Relaxed structures from a DFT study of an O vacancy near the interface of amorphous SiO2 on β-Ga2O3(010)

They can include metastable forms and reference structures, such as a clean host or a free molecule. Learned potentials proposed many of the starting structures, and made any amorphous part.

A periodic cell (Ga64O175Si40, charge +1, net moment 1 μB), relaxed in r2SCAN:
279
Lattice="12.2476 0 0 -2.7362 11.2917 0 0 0 24.9266" pbc="T T T"
O 1.249 3.093 0.201
O 8.77 5.127 0.334
Ga 9.826 6.737 0.398
O 9.952 2.737 0.463
Ga 0.23 4.545 0.602
Ga 6.766 5.111 0.571
O 7.659 10.51 0.582
Ga 4.121 0.842 0.68
O 6.121 1.325 0.821
O 5.286 4.177 0.785
O 4.62 7.04 0.823
O 8.442 8.073 0.766
O 3.981 9.625 0.786
O 1.139 6.104 0.885
O 0.352 8.745 0.879
O 2.218 0.656 1.018
Ga 5.577 10.373 0.997
Ga -2.171 11.229 1.058
Ga 2.893 6.422 1.223
O -1.505 6.809 2.012
O -0.717 4.144 2.187
Ga 0.399 7.477 2.181
Ga 2.93 9.564 2.233
O -2.229 9.796 2.213
O -0.002 1.214 2.329
Ga 4.473 3.838 2.308
O 6.953 5.918 2.31
O 1.763 10.941 2.342
Ga 7.104 1.557 2.396
Ga 1.887 1.82 2.437
O 3.79 2.131 2.368
O 7.834 3.252 2.37
Ga 9.752 3.427 2.4
Ga 5.676 7.22 2.433
O 6.341 8.947 2.367
O 8.371 0.213 2.502
O 3.176 5.152 2.517
O 2.408 7.752 2.474
Ga 8.275 9.087 2.485
O 9.251 4.839 3.746
Ga 9.883 6.586 3.674
Ga -1.071 9.967 3.716
Ga 11.232 0.914 3.804
O 10.01 2.277 3.841
O 1.546 3.007 3.839
Ga 0.283 4.33 3.75
Ga 7.245 4.592 3.779
O 0.876 6.08 3.843
O 0.039 8.526 3.763
O 3.969 9.665 3.836
O 2.276 0.435 3.886
Ga 4.294 0.706 3.863
O 6.114 1.323 3.91
O 5.419 4.016 3.902
O 4.718 6.959 3.948
O 8.605 7.899 3.858
Ga 5.793 10.242 3.943
O 7.83 10.456 3.877
Ga 2.868 6.341 4.016
Ga 1.787 1.74 5.338
O 7.752 3.223 5.349
O -0.695 4.069 5.291
O -1.454 6.754 5.278
Ga 0.368 7.386 5.332
O -2.045 9.739 5.302
O -0.044 1.124 5.359
Ga 7.131 1.475 5.426
O 3.772 2.008 5.385
Ga 9.723 3.466 5.358
Ga 4.401 3.774 5.433
O 7.021 5.737 5.359
O 2.355 7.651 5.41
O 6.348 8.867 5.383
Ga 8.364 9.127 5.379
Ga 2.976 9.416 5.353
O 1.728 10.761 5.382
O 8.346 0.101 5.452
O 3.149 5.129 5.471
Ga 5.777 7.08 5.458
O 9.963 2.22 6.823
O 1.556 2.919 6.824
Ga 0.327 4.275 6.801
O 9.231 4.75 6.819
Ga 9.782 6.527 6.809
O 8.578 7.913 6.834
O 2.291 0.393 6.898
Ga 4.264 0.639 6.9
Ga 11.202 0.884 6.877
O 6.08 1.228 6.918
Ga 7.228 4.52 6.867
O 0.902 6.029 6.898
O 0.133 8.514 6.89
O 3.953 9.585 6.912
Ga -1.052 9.907 6.851
Ga 5.808 10.151 6.908
O 7.842 10.422 6.888
O 5.379 3.948 6.992
Ga 2.916 6.293 6.99
O 4.779 6.879 6.986
Ga 1.78 1.728 8.283
O 7.741 3.115 8.335
Ga 9.746 3.356 8.322
O -0.672 3.974 8.308
Ga 8.343 9.105 8.336
O 8.308 0.072 8.415
O -0.008 1.018 8.4
O 7.109 5.71 8.396
O -1.488 6.667 8.373
Ga 0.353 7.277 8.412
O 2.346 7.607 8.434
O 6.327 8.849 8.406
Ga 2.935 9.379 8.443
O -2.053 9.662 8.387
Ga 7.048 1.4 8.467
O 3.751 2.021 8.476
O 3.141 5.1 8.498
Ga 5.829 7.034 8.52
O 1.713 10.758 8.474
Ga 4.449 3.805 8.624
O 10.097 2.114 9.842
O 1.445 2.799 9.816
Ga 0.269 4.199 9.844
O 9.337 4.594 9.757
O 8.517 7.833 9.757
Ga 4.19 0.731 9.948
Ga 7.373 4.402 9.877
Ga 9.722 6.424 9.873
Ga -1.075 9.73 9.944
Ga 5.782 10.167 9.85
O 7.822 10.386 9.892
O 2.282 0.21 10.003
Ga 11.283 0.769 9.961
O 6.005 1.239 9.992
O 0.88 5.917 9.952
Ga 2.904 6.314 9.989
O 4.794 6.914 10.023
O -0.048 8.256 10.009
O 3.924 9.629 9.969
O 5.526 4.146 10.097
O 7.862 3.142 11.236
Ga 1.77 1.674 11.26
Ga 9.729 3.216 11.305
O 2.379 7.554 11.348
Ga 8.123 8.813 11.284
O 3.607 1.898 11.434
O -0.643 3.825 11.439
O 3.507 5.105 11.408
Ga 5.33 5.777 11.39
O 7.258 5.758 11.399
O -2.325 9.609 11.401
O 8.118 0.165 11.466
Ga 6.966 1.611 11.538
O 6.287 9.194 11.498
O 0.096 0.841 11.636
Ga 0.57 7.125 11.611
Ga 3.065 9.211 11.57
O 9.885 6.224 11.683
O 1.606 10.358 11.856
Ga 3.454 3.539 12.223
Si 8.447 6.306 12.465
Si -2.232 10.774 12.529
O 1.646 3.16 12.582
Si 5.533 10.22 12.553
O -0.093 8.438 12.707
Si 0.296 4.129 12.788
O 0.636 5.67 12.784
O 8.147 7.834 12.821
O 9.806 2.342 12.907
O 5.879 1.695 12.958
O 4.138 9.59 12.982
Si 0.538 9.868 12.983
O -0.694 10.999 12.993
O 5.159 6.293 13.173
O 9.011 10.469 13.717
O 8.556 5.376 13.782
O 6.397 10.743 13.787
O 4.525 3.837 13.865
O -0.403 3.501 14.102
Si 5.718 2.633 14.209
Si 10.501 2.6 14.32
Si 4.564 5.503 14.396
O 1.155 9.737 14.522
O 7.018 3.452 14.589
Si 7.746 10.926 14.636
O 2.998 5.757 14.848
O 10.773 1.164 15.048
Si 8.29 4.358 14.992
O 9.554 3.439 15.324
O 5.155 1.786 15.442
O 0.611 7.119 15.396
O 5.423 5.719 15.734
Si 1.013 8.68 15.709
Si 1.956 6.34 15.908
O 7.565 9.946 15.895
O 2.554 8.018 16.257
O 5.018 8.975 16.331
O 7.922 5.103 16.369
O 7.118 7.509 16.741
Si 6.646 5.978 16.782
Si 6.594 9.021 16.779
O 3.135 1.494 17.011
Si 4.672 1.984 16.955
O 0.364 9.361 16.988
O 1.702 5.343 17.145
Si 3.653 8.995 17.179
O 4.793 3.542 17.397
O 5.569 1.105 17.979
O 0.854 1.813 18.291
O 6.152 5.564 18.268
O 6.548 9.585 18.281
Si 2.379 1.338 18.432
O 10.551 2.074 18.363
O 7.978 1.905 18.493
O 8.814 10.928 18.491
O 3.647 8.242 18.618
Si 0.061 9.592 18.582
O -0.527 5.149 18.687
Si 1.067 5.358 18.691
Si 5.319 4.275 18.766
Si 11.77 1.184 18.924
O -1.128 8.588 18.941
O -0.377 11.093 18.878
O 1.417 6.859 19.123
Si 6.528 1.655 19.176
Si 9.268 2.553 19.218
Si 7.763 9.955 19.272
O 9.374 4.154 19.381
O 1.422 9.367 19.435
O 3.167 2.24 19.507
O 6.101 3.157 19.635
Si 2.354 8.055 19.624
O 4.108 4.736 19.722
O 8.54 8.615 19.663
O 1.637 4.308 19.774
Si 10.579 5.122 19.852
O 9.912 6.552 20.037
Si 10.022 8.135 20.035
Si 3.03 3.653 20.301
O 6.458 0.618 20.397
O 11.727 1.192 20.558
O 7.13 10.667 20.563
O 9.264 1.948 20.717
O 2.782 7.759 21.121
Si 10.275 0.799 21.251
O -0.954 4.776 21.277
O -1.758 8.721 21.457
Si 5.768 0.323 21.847
O 4.25 0.865 21.83
O 3.249 3.33 21.862
O 3.258 10.05 22.165
Si 2.91 8.525 22.547
O 10.156 0.67 22.798
Si 3.462 1.945 22.783
Si 11.149 4.208 22.774
O -0.171 2.897 22.893
O 9.57 3.811 22.949
O 6.568 1.175 22.955
O 1.936 1.412 23.012
Si -1.968 8.737 23.047
O 4.126 7.7 23.264
O 1.55 8.369 23.401
O 8.779 9.371 23.354
O 10.245 7.269 23.678
O -0.829 9.66 23.712
Si 0.809 2.097 23.906
O -0.823 5.054 24.136
O 6.43 6.284 24.092
O 4.12 2.159 24.209
Si 5.333 7.427 24.271
O 6.23 8.831 24.341
Si 7.03 1.55 24.415
O 7.515 3.124 24.375
Si 9.017 3.72 24.442
Si 0.669 9.387 24.38
O 1.521 10.722 24.439
O -0.126 0.884 24.547
Ga 10.225 0.968 24.542
Si 7.817 9.123 24.596
O 8.358 0.637 24.778

A periodic cell (Ga64O175Si40, charge +1, net moment 1 μB), relaxed in r2SCAN:
279
Lattice="12.2476 0 0 -2.7362 11.2917 0 0 0 24.9266" pbc="T T T"
O 1.258 3.102 0.221
O 8.753 5.115 0.322
Ga 9.844 6.712 0.37
O 9.946 2.733 0.472
Ga 0.23 4.55 0.616
Ga 6.768 5.132 0.567
O 7.696 10.506 0.586
Ga 4.124 0.842 0.672
O 6.126 1.305 0.815
O 5.307 4.171 0.776
O 4.623 7.04 0.817
O 8.461 8.064 0.753
O 3.978 9.615 0.788
O 1.138 6.113 0.881
O 0.323 8.757 0.892
O 2.219 0.657 1.011
Ga 5.578 10.353 1.001
Ga -2.171 11.229 1.056
Ga 2.893 6.43 1.218
O -1.505 6.796 1.998
O -0.716 4.14 2.194
Ga 0.394 7.478 2.18
Ga 2.93 9.565 2.237
O -2.223 9.798 2.215
O -0.002 1.215 2.326
Ga 4.48 3.839 2.295
O 6.955 5.923 2.31
O 1.762 10.938 2.34
Ga 7.107 1.55 2.389
Ga 1.889 1.825 2.426
O 3.794 2.133 2.358
O 7.835 3.245 2.369
Ga 9.753 3.42 2.402
Ga 5.676 7.221 2.431
O 6.349 8.945 2.358
O 8.376 0.205 2.501
O 3.184 5.155 2.505
O 2.405 7.754 2.473
Ga 8.286 9.082 2.476
O 9.252 4.834 3.742
Ga 9.886 6.581 3.664
Ga -1.065 9.967 3.716
Ga 11.237 0.909 3.804
O 10.012 2.27 3.844
O 1.552 3.006 3.836
Ga 0.286 4.327 3.754
Ga 7.248 4.587 3.773
O 0.881 6.076 3.84
O 0.039 8.521 3.764
O 3.976 9.663 3.836
O 2.279 0.436 3.881
Ga 4.295 0.706 3.858
O 6.118 1.319 3.905
O 5.421 4.015 3.893
O 4.719 6.959 3.945
O 8.611 7.897 3.853
Ga 5.801 10.241 3.944
O 7.835 10.451 3.875
Ga 2.869 6.338 4.01
Ga 1.791 1.738 5.332
O 7.756 3.219 5.346
O -0.692 4.064 5.292
O -1.451 6.748 5.27
Ga 0.37 7.382 5.332
O -2.039 9.738 5.304
O -0.039 1.121 5.359
Ga 7.134 1.47 5.421
O 3.777 2.005 5.38
Ga 9.726 3.46 5.358
Ga 4.405 3.772 5.424
O 7.025 5.733 5.353
O 2.358 7.648 5.408
O 6.354 8.863 5.381
Ga 8.371 9.123 5.375
Ga 2.982 9.412 5.354
O 1.732 10.756 5.377
O 8.351 0.098 5.452
O 3.152 5.126 5.463
Ga 5.782 7.076 5.453
O 9.969 2.215 6.825
O 1.561 2.917 6.819
Ga 0.332 4.273 6.8
O 9.236 4.745 6.816
Ga 9.787 6.522 6.802
O 8.587 7.911 6.832
O 2.296 0.391 6.897
Ga 4.269 0.634 6.893
Ga 11.209 0.879 6.879
O 6.084 1.224 6.914
Ga 7.234 4.516 6.861
O 0.904 6.027 6.893
O 0.135 8.51 6.891
O 3.958 9.582 6.914
Ga -1.047 9.904 6.855
Ga 5.815 10.147 6.907
O 7.849 10.418 6.888
O 5.384 3.945 6.983
Ga 2.918 6.293 6.981
O 4.783 6.877 6.98
Ga 1.782 1.728 8.276
O 7.748 3.11 8.329
Ga 9.754 3.349 8.323
O -0.663 3.967 8.309
Ga 8.353 9.103 8.336
O 8.314 0.067 8.414
O -0.002 1.013 8.404
O 7.113 5.708 8.388
O -1.482 6.661 8.367
Ga 0.356 7.273 8.414
O 2.347 7.605 8.431
O 6.334 8.845 8.406
Ga 2.941 9.376 8.447
O -2.043 9.659 8.395
Ga 7.056 1.396 8.461
O 3.754 2.021 8.469
O 3.14 5.096 8.485
Ga 5.834 7.031 8.514
O 1.719 10.757 8.47
Ga 4.452 3.806 8.612
O 1.454 2.786 9.819
Ga 0.281 4.19 9.843
O 9.343 4.591 9.75
O 8.53 7.832 9.757
Ga 5.787 10.161 9.848
Ga 4.196 0.74 9.931
O 10.11 2.113 9.851
Ga 7.376 4.4 9.867
O 0.886 5.91 9.947
Ga 9.732 6.421 9.869
O 7.835 10.383 9.892
O 2.296 0.196 10.014
Ga 11.295 0.765 9.971
O 6.013 1.237 9.987
Ga 2.903 6.309 9.979
O 4.792 6.909 10.01
O -0.05 8.242 10.02
O 3.926 9.626 9.976
Ga -1.069 9.722 9.959
O 5.528 4.14 10.084
O 7.867 3.143 11.226
Ga 1.782 1.659 11.262
Ga 9.734 3.228 11.304
O 2.388 7.545 11.344
Ga 8.134 8.81 11.285
O 3.622 1.88 11.434
O -0.629 3.82 11.439
O 3.503 5.087 11.386
Ga 5.323 5.77 11.376
O 7.249 5.761 11.38
O -2.314 9.599 11.424
O 8.129 0.158 11.453
Ga 6.982 1.607 11.529
O 6.299 9.189 11.493
Ga 0.582 7.12 11.617
Ga 3.073 9.201 11.583
O 0.115 0.824 11.655
O 9.881 6.208 11.679
O 1.619 10.329 11.917
Ga 3.465 3.525 12.209
Si 8.438 6.295 12.45
Si 5.546 10.217 12.546
O 1.659 3.147 12.582
Si -2.215 10.758 12.559
O -0.08 8.41 12.739
Si 0.313 4.122 12.786
O 0.658 5.662 12.783
O 8.148 7.822 12.819
O 9.801 2.374 12.916
O 5.923 1.681 12.967
O 4.162 9.576 12.984
Si 0.554 9.833 13.038
O -0.681 10.965 13.041
O 5.125 6.286 13.156
O 8.524 5.34 13.747
O 9.018 10.468 13.745
O 4.549 3.815 13.838
O 6.413 10.759 13.768
O -0.39 3.511 14.105
Si 5.734 2.611 14.218
Si 10.504 2.628 14.326
Si 4.549 5.471 14.372
O 1.176 9.691 14.582
Si 7.744 10.952 14.638
O 7.019 3.426 14.663
O 2.975 5.675 14.832
O 10.776 1.188 15.044
Si 8.287 4.369 14.998
O 9.568 3.473 15.337
O 5.123 1.763 15.426
O 0.607 7.104 15.429
O 5.427 5.696 15.697
Si 1.072 8.643 15.78
Si 1.926 6.254 15.893
O 7.523 10.005 15.916
O 7.94 5.188 16.338
O 2.596 7.872 16.295
O 4.932 9.119 16.436
O 7.015 7.564 16.729
Si 6.629 6.006 16.759
Si 6.541 9.101 16.802
Si 4.648 1.974 16.941
O 3.101 1.518 16.997
O 1.663 5.256 17.127
O 0.496 9.327 17.09
Si 3.992 8.094 17.267
O 4.792 3.534 17.371
O 5.532 1.089 17.97
O 6.166 5.546 18.244
O 0.819 1.841 18.29
O 10.511 2.048 18.347
O 6.544 9.615 18.319
Si 2.346 1.361 18.417
O 7.944 1.917 18.468
O 8.822 10.923 18.548
Si 0 9.595 18.631
Si 5.316 4.265 18.741
O -0.531 5.17 18.706
Si 1.063 5.361 18.683
O 3.489 8.553 18.721
O -0.421 11.113 18.845
Si 11.747 1.197 18.933
O -1.242 8.615 18.875
O 1.461 6.88 19.02
Si 6.502 1.638 19.159
Si 9.237 2.551 19.201
Si 7.75 9.967 19.322
O 9.377 4.15 19.373
O 3.135 2.258 19.496
O 6.072 3.141 19.625
O 4.105 4.745 19.688
Si 2.246 8.107 19.693
O 8.479 8.604 19.724
O 1.21 9.341 19.67
O 1.633 4.348 19.801
Si 10.567 5.128 19.861
O 9.886 6.552 20.031
Si 9.979 8.136 20.027
Si 3.029 3.671 20.295
O 6.444 0.608 20.386
O 11.694 1.253 20.566
O 7.13 10.687 20.613
O 9.212 1.951 20.701
O 2.703 7.689 21.157
Si 10.25 0.84 21.263
O -0.968 4.804 21.293
O -1.749 8.723 21.433
Si 5.753 0.299 21.83
O 4.246 0.871 21.822
O 3.269 3.344 21.852
O 3.208 10.014 22.118
Si 2.885 8.499 22.556
O 10.147 0.755 22.811
Si 3.47 1.957 22.775
Si 11.144 4.233 22.791
O -0.146 2.945 22.911
O 6.571 1.107 22.957
O 1.941 1.437 23.01
O 9.574 3.813 22.953
Si -1.97 8.737 23.024
O 4.135 7.711 23.255
O 8.777 9.374 23.336
O 1.551 8.344 23.449
O 10.23 7.264 23.645
O -0.83 9.651 23.699
Si 0.819 2.116 23.914
O 6.434 6.3 24.084
O 4.132 2.16 24.202
O -0.851 5.071 24.17
O 7.518 3.083 24.349
Si 5.336 7.44 24.268
Si 7.037 1.513 24.407
Si 9.006 3.701 24.439
O 6.237 8.844 24.354
Si 0.659 9.384 24.39
O 1.514 10.717 24.436
O -0.117 0.898 24.544
Ga 10.234 0.967 24.563
Si 7.833 9.12 24.593
O 8.368 0.609 24.784

A periodic cell (Ga64O175Si40, charge +2), relaxed in HSE06:
279
Lattice="12.2476 0 0 -2.7362 11.2917 0 0 0 24.9266" pbc="T T T"
O 1.218 3.132 0.108
O 8.716 5.146 0.312
O 9.921 2.743 0.425
Ga 6.706 5.154 0.48
Ga 9.754 6.738 0.505
O 7.636 10.51 0.522
Ga 0.219 4.564 0.577
Ga 4.115 0.963 0.664
O 5.266 4.188 0.747
O 4.574 7.063 0.741
O 6.116 1.372 0.799
O 8.392 8.081 0.781
O 3.996 9.628 0.802
O 1.102 6.136 0.891
O 2.22 0.697 1.006
O 0.532 8.847 1.028
Ga 5.581 10.4 0.978
Ga -2.143 11.226 1.003
Ga 2.863 6.448 1.195
O -1.518 6.829 2.072
O -0.724 4.146 2.163
O 6.91 5.936 2.241
Ga 0.393 7.477 2.218
Ga 2.906 9.569 2.221
O -2.237 9.814 2.208
O 0.011 1.193 2.309
O 3.781 2.158 2.349
Ga 4.46 3.865 2.269
O 1.805 10.989 2.343
Ga 7.091 1.564 2.381
Ga 1.883 1.795 2.45
O 7.841 3.249 2.367
Ga 9.751 3.415 2.373
Ga 5.643 7.248 2.361
O 6.338 8.963 2.362
O 8.358 0.221 2.492
O 3.162 5.168 2.474
O 2.431 7.738 2.507
Ga 8.27 9.095 2.492
Ga 0.275 4.328 3.721
Ga 7.241 4.612 3.71
O 9.241 4.841 3.728
Ga 9.879 6.584 3.724
Ga -1.092 9.959 3.729
Ga 11.236 0.905 3.773
O 10.024 2.275 3.816
O 1.531 2.998 3.828
O 0.867 6.079 3.843
O 0.023 8.522 3.804
O 3.969 9.659 3.836
O 2.28 0.423 3.884
Ga 4.311 0.703 3.859
O 6.123 1.34 3.91
O 5.422 4.022 3.855
O 4.727 6.96 3.902
O 8.615 7.913 3.872
Ga 5.788 10.241 3.926
O 7.825 10.455 3.881
Ga 2.871 6.352 3.975
O -0.047 1.105 5.338
Ga 1.778 1.729 5.308
O 7.769 3.207 5.346
Ga 9.72 3.449 5.331
O -0.704 4.065 5.261
O 7.028 5.725 5.318
O -1.457 6.741 5.321
Ga 0.362 7.375 5.344
O -2.041 9.731 5.339
Ga 7.147 1.464 5.413
O 3.769 1.998 5.367
Ga 4.411 3.766 5.378
O 3.162 5.123 5.417
Ga 5.785 7.067 5.401
O 2.355 7.639 5.424
O 6.361 8.852 5.393
Ga 8.367 9.113 5.399
Ga 2.995 9.404 5.355
O 1.742 10.745 5.37
O 8.341 0.072 5.459
O 9.974 2.2 6.804
O 1.537 2.898 6.795
Ga 0.315 4.256 6.763
Ga 7.245 4.502 6.818
O 9.24 4.731 6.817
O 2.295 0.368 6.897
Ga 4.271 0.624 6.855
Ga 11.2 0.857 6.852
O 6.09 1.208 6.902
O 5.399 3.929 6.933
O 0.899 6.002 6.886
Ga 2.92 6.288 6.919
Ga 9.787 6.504 6.851
O 4.79 6.868 6.935
O 8.605 7.906 6.872
O 0.113 8.474 6.943
O 3.954 9.553 6.933
Ga -1.056 9.883 6.898
Ga 5.819 10.115 6.906
O 7.855 10.394 6.916
Ga 1.757 1.703 8.227
O 7.759 3.075 8.321
Ga 9.747 3.329 8.299
O -0.666 3.934 8.277
O 8.303 0.006 8.436
O -0.01 0.96 8.382
Ga 7.073 1.361 8.434
O 3.74 2.028 8.422
O 3.164 5.092 8.404
O 7.117 5.671 8.371
O -1.488 6.618 8.428
Ga 0.337 7.2 8.407
O 2.304 7.595 8.45
O 6.346 8.816 8.426
Ga 8.373 9.079 8.377
O 1.712 10.749 8.439
Ga 4.469 3.805 8.547
Ga 5.852 7.004 8.453
Ga 2.928 9.365 8.455
O -1.999 9.603 8.472
Ga 4.186 0.778 9.831
O 10.143 2.1 9.839
O 1.448 2.692 9.803
Ga 0.275 4.08 9.808
Ga 7.377 4.348 9.848
O 9.338 4.558 9.756
O 8.559 7.803 9.813
O 6.014 1.202 9.945
O 0.915 5.799 9.882
Ga 2.949 6.291 9.885
Ga 9.723 6.377 9.946
O 4.8 6.894 9.941
Ga 5.746 10.087 9.862
O 7.867 10.327 9.941
O 2.332 0.117 10.047
Ga 11.29 0.722 9.953
O 5.529 4.117 10.035
O 3.852 9.592 10.027
Ga -1.052 9.665 10.053
O -0.164 8.076 10.211
O 7.864 3.084 11.204
Ga 1.794 1.58 11.261
Ga 9.731 3.204 11.288
O 3.487 5.04 11.251
Ga 5.309 5.754 11.303
O 2.374 7.463 11.33
Ga 8.133 8.789 11.32
O 8.151 0.108 11.437
O 3.633 1.831 11.386
O -0.616 3.811 11.422
O 7.216 5.688 11.435
Ga 6.992 1.54 11.482
Ga 0.646 6.885 11.461
O 6.277 9.137 11.499
O -2.247 9.552 11.548
O 0.1 0.789 11.642
Ga 2.994 9.135 11.642
O 9.811 6.082 11.765
O 1.374 9.996 12.004
Ga 3.487 3.497 12.088
O 1.685 3.17 12.51
Si 8.373 6.244 12.524
Si 5.525 10.174 12.54
Si -2.23 10.78 12.613
Si 0.323 4.092 12.77
O 0.544 5.678 12.811
O 8.125 7.789 12.836
O 5.898 1.513 12.896
O 9.82 2.381 12.912
O 4.947 6.361 13.011
O 4.117 9.588 12.971
O -0.708 11.141 13.082
Si 0.549 10.08 13.367
O 4.709 3.806 13.59
O 9.004 10.464 13.788
O 6.397 10.688 13.771
O 8.386 5.399 13.917
O -0.214 8.711 13.965
Si 5.778 2.544 14.072
O -0.326 3.419 14.08
Si 4.536 5.423 14.197
Si 10.541 2.588 14.315
O 7.165 3.198 14.469
O 1.448 10.149 14.746
Si 7.704 10.905 14.666
O 3.019 5.386 14.78
Si 8.282 4.218 15.001
O 10.715 1.147 15.058
O 5.079 1.879 15.329
O 9.658 3.494 15.32
O 5.587 5.661 15.39
Si 0.697 8.794 15.365
O 1.447 7.38 15.509
O 7.47 9.947 15.941
Si 2.244 6.086 16.035
O 7.494 7.33 16.386
O 7.762 4.758 16.464
Si 6.713 5.944 16.475
Si 4.668 2.091 16.849
O 5.276 8.432 16.814
Si 6.882 8.768 16.831
O 0.09 9.189 16.799
O 3.168 1.537 16.957
O 1.39 5.093 16.997
O 3.44 6.628 16.956
O 4.711 3.694 17.224
Si 4.564 7.352 17.761
O 5.672 1.345 17.863
O 5.744 5.974 17.955
O 0.951 1.672 18.33
O 8.706 11.012 18.335
Si 2.492 1.262 18.397
O 7.124 8.968 18.391
Si 0.24 9.486 18.393
O 10.686 2.265 18.468
O 8.093 2.003 18.555
Si 5.17 4.414 18.592
Si 0.988 5.251 18.592
O -0.606 5.273 18.736
O -0.084 11.01 18.764
Si 11.799 1.19 18.918
O 1.745 9.191 18.928
O 1.607 6.659 19.029
Si 6.581 1.881 19.094
O -0.829 8.554 19.133
O 4.017 7.851 19.157
Si 9.36 2.672 19.297
Si 7.947 9.975 19.329
O 3.27 2.226 19.44
O 6.211 3.477 19.354
O 9.339 4.275 19.471
O 1.543 4.147 19.648
O 4.002 4.776 19.613
Si 2.43 7.893 19.611
Si 10.532 5.272 19.915
O 9.87 6.718 20.092
Si 2.965 3.623 20.213
O 9.003 9.126 20.152
Si -1.926 8.247 20.263
O 6.375 0.928 20.365
O 6.97 10.743 20.351
O 11.744 1.024 20.542
O 9.38 2.039 20.78
Si 10.253 0.744 21.206
O 2.405 7.808 21.193
O -0.979 4.892 21.314
O -1.327 8.591 21.71
Si 5.723 0.425 21.78
O 4.198 0.925 21.812
O 3.2 3.37 21.778
O 3.172 10.123 21.994
Si 2.803 8.634 22.522
O 10.138 0.481 22.741
Si 3.412 2.009 22.747
O -0.266 2.868 22.826
Si 11.103 4.219 22.76
O 6.534 1.182 22.943
O 9.52 3.847 22.924
O 1.893 1.462 22.955
O 4.083 7.825 23.166
Si -1.849 8.723 23.22
O 8.837 9.272 23.353
O 1.53 8.496 23.498
Si 0.754 2.126 23.848
O 10.392 7.286 23.887
O 6.334 6.297 23.99
O -0.876 9.749 24.005
O -0.86 5.008 24.134
O 4.069 2.249 24.164
Si 5.272 7.474 24.18
O 7.493 3.145 24.339
O 6.229 8.83 24.284
Si 7.018 1.575 24.389
Si 8.993 3.742 24.423
O -0.148 0.905 24.52
Ga 10.206 0.959 24.457
Si 0.7 9.497 24.51
O 1.539 10.832 24.46
Si 7.809 9.112 24.563
O 8.342 0.661 24.747
